Calculated properties

formula; theory; Ir spin moment [Bohr magnetons]
CsCl-type ZrIr; r2SCAN+D3; 0.00